Calculated properties

wet-etch step in which H<sub>2</sub>SO<sub>4</sub> in water breaks the Ti-O bond of the TiO<sub>2</sub> cluster model Ti(OH)<sub>3</sub>-OTi(OH)<sub>3</sub>, extra explicit H2O: 3, etchant: 1 mol/L, preassociated, pathway: metal binds incoming ligand first by PBE0-D3(BJ)/SMD//B3LYP-D4 (remark: this method missed its lab check; a lower path may exist; the metal has fewer neighbors than in many solids, so may react far more easily than its film; the metal may hold too few waters; ωB97M-V's barriers on metals are below measured ones; forms with a further bridge, which can be much lower, were left out) => Gibbs energy barrier at 25 °C (largest rise from the reactants or any minimum reached first) 40.3 kJ/mol, log10 of the Eyring rate per bond in s⁻¹ (25 °C, 1 mol/L of preassociated etchant) 5.7
N occupying the oxygen site in amorphous 5:1:3 In-Ga-Zn oxide, charge -1, as a nitride ion, with N bonded to Ga at 1.85 Å, Zn at 1.89 Å, Zn at 2.05 Å, In at 2.16 Å by r2SCAN meta-GGA (remark: a learned potential made the glass) => highest harmonic wavenumber of the defect's atoms, with the host held 731 cm-1, Bader charge of that N -1.58 e
CH<sub>2</sub>NH* dissociation to CHNH* + H* on the NiSi(111) surface exposing both Ni and Si by harmonic transition-state theory on r2SCAN+rVV10//rev-vdW-DF2 (remark: the same calculation in rev-vdW-DF2 missed its lab check on barriers) => log10 of the forward rate constant in s⁻¹ (200 °C) 5.5, log10 of the forward rate constant in s⁻¹ (300 °C) 6.9, log10 of the forward rate constant in s⁻¹ (400 °C) 7.9, log10 of the backward rate constant in s⁻¹ (300 °C, per site at unit coverages) 6.5, log10 of the reaction probability per collision from the gas (300 °C) 0.0
gaseous Sc(SH)3, name: tris(sulfanyl)scandium by binary-encounter-Bethe (BEB) theory on Hartree-Fock orbitals with an ωB97M-V threshold (remark: not checked against measurements; Hartree-Fock's electronic state may differ from DFT's) => electron-impact ionization rate coefficient (Maxwellian electrons, kT = 2 eV) 6.2e-16 m³/s, electron-impact ionization rate coefficient (Maxwellian electrons, kT = 3 eV) 4.8e-15 m³/s, electron-impact ionization rate coefficient (Maxwellian electrons, kT = 5 eV) 2.8e-14 m³/s, electron-impact ionization rate coefficient (Maxwellian electrons, kT = 10 eV) 1.3e-13 m³/s
gaseous FeO, name: iron monoxide by B2GP-PLYP-D3(BJ)//ωB97X-D3(BJ) (remark: the double hybrid and the other functionals disagree) => vertical ionization energy 7.88 eV
Σ = 33 (225)[1-10] symmetrical tilt GB in CsCl-type NiAl by DFT (PBEsol) (remark: not checked against measurements; a lower structure may exist; may depend on the cell's size) => work of separation 3.70 J/m²
Li-P co-doped wurtzite AlN with 12.5% Li and 12.5% P on the cation sites, stress-free, Al<sub>36</sub>Li<sub>6</sub>P<sub>6</sub>N<sub>48</sub> SQS supercell, one configuration by DFT-LDA (remark: not checked against measurements) => lattice constant a 3.077 Å, lattice constant c 4.904 Å
a C vacancy near the interface of SiO2 on the polar faces of 4H-SiC, 0.6 Å into the 4H-SiC from interface 2, the C face, (000-1), of 4H-SiC against SiO2, at a site bonded to 4 Si by HSE06 hybrid DFT (remark: one site in one model; the defect moves or rebonds away from this site; this method missed its lab check) => isotropic Si-29 hyperfine coupling of the atom with the most spin (charge state +1) -642.6 MHz
InGaZnO<sub>4</sub> in a low-density amorphous state at 5.24 g/cm³, Ga atom (bonded to 4 O; 3.78 Å from the defect) at interstitial H (charge +1; as a hydroxyl; nearest metals Zn at 2.4 Å, Zn at 2.4 Å, In at 2.7 Å, In at 2.7 Å and In at 2.7 Å) by r2SCAN meta-GGA (remark: not checked against measurements; a learned potential made the glass; without the cell's charged background, about 0.2 eV higher per unit of positive charge; with the core hole its sign may differ) => initial-state Ga 1s binding-energy shift (relative to its element's mean in the defect-free film) -0.07 eV, initial-state Ga 1s binding-energy shift (relative to the same atom without the defect) 0.09 eV
interstitial H near the interfaces of the ZrO<sub>2</sub>/SiO<sub>2</sub> stack on Si(001), 1.0 Å into the Si from interface 1, the upper (001) face of Si against SiO2, bonded to 2 Si at charge +1, bonded to 1 Zr at charge -1, Fermi level at the VBM of Si, against H2 molecules by HISS (remark: one site in one model; its depth differs with its charge; not checked against measurements) => formation energy (charge -1) 0.89 eV
vacuum-separated Hf<sub>0.5</sub>Zr<sub>0.5</sub>O<sub>2</sub> (011) slab containing 5 cation planes and constructed from the antipolar orthorhombic structure (space group Pbca), pristine surface, alternating planes of hafnium and zirconium, indexed using lattice parameters 10.0, 5.2 and 5.1 Å by r2SCAN+rVV10 (remark: not checked against measurements; it may have no barrier to the lower form; only metastable; the k-mesh can miss a band edge) => ionisation energy (face with the higher vacuum level) 6.67 eV, ionisation energy (face with the lower vacuum level) 6.10 eV, electron affinity (face with the higher vacuum level) 2.51 eV, electron affinity (face with the lower vacuum level) 1.94 eV, calculated band gap (counting any surface states) 4.16 eV
Pca2₁ Hf<sub>0.5</sub>Zr<sub>0.5</sub>O<sub>2</sub> with 25% Ti on the cation sites, stress-free, Hf<sub>12</sub>Zr<sub>12</sub>Ti<sub>8</sub>O<sub>64</sub> SQS supercell, one configuration by r2SCAN+rVV10 (remark: not checked against measurements) => mean optical permittivity 5.39
gas-phase reaction SiH2Me2 + H2O → SiH2Me(OH) + CH4 by CCSD(T)//PBE0-D3(BJ) (remark: not checked against measurements; the barrier from the reactants' complex may be much higher) => activation enthalpy at 298 K (one step, from separated reactants) 194.6 kJ/mol
dissociation of adsorbed SiClCH3 into adsorbed CH3 and SiCl on Si-terminated ZrSi2(021) (lattice parameters c < a < b) by harmonic transition-state theory on optB88-vdW//rev-vdW-DF2 (remark: the same calculation in rev-vdW-DF2 missed its lab check on barriers) => log10 of the forward rate constant in s⁻¹ (200 °C) -2.3, log10 of the forward rate constant in s⁻¹ (300 °C) 0.3, log10 of the forward rate constant in s⁻¹ (400 °C) 2.1, log10 of the backward rate constant in s⁻¹ (300 °C, per site at unit coverages) -3.7
metal–ferroelectric–metal stack (P4mm PbTiO<sub>3</sub> (001) film, RuAl (001) electrodes with Ru termination, short-circuited), 17 cation planes thick, ending in PbO, CsCl-type RuAl strained to fit the film, abrupt single-domain model, at the interface that the polarization points toward by r2SCAN+rVV10 (remark: not checked against measurements; the electrode is strained by up to 8.0%) => distance from the film's outermost cations to the electrode's first plane 2.60 Å, buckling of the electrode's first plane 0.14 Å, Bader charge of the nearer half of the electrode -1.39 e/nm², mean Bader charge of the film's outermost O -1.16 e, greatest height of the film's O beyond its outermost cations -0.47 Å
MoO<sub>2</sub>(NH<sub>3</sub>)Cl<sub>2</sub> on β-Mo<sub>2</sub>N(001) with both Mo and N atoms in the terminating layer by optB88-vdW//rev-vdW-DF2 (remark: the same calculation in rev-vdW-DF2 missed its lab check) => formation energy (against Mo(s), HCl(g), NH3(g), H2O(g) and H2(g)) -7.43 eV